Simulation summary

C$_{10}$H$_{2}$F$_{4}$O$_{2}$Se [P-1] / LDA (remark: doubtful: it includes the strain energy of another functional's geometry) / formation energy from the elements -0.5 eV per atom